Calculated properties

Formula	Case	Theory	Remark	Zr-91 spin-dipolar hyperfine constant A_dip (A∥ = A_iso + 2A_dip) [MHz]
baddeleyite (ZrO₂)	La-vacancy pair (La(Zr)–V(O)), charge +2, spin 1/2, on the O site with 3 Zr at a mean 2.09 Å, about C1 symmetry, nucleus: Zr with 6 O at 1.98 to 2.15 Å, 2.15 Å from the atom with the most spin	PBEsol on HSE06 geometries	the isotropic part lacks core polarization	0.00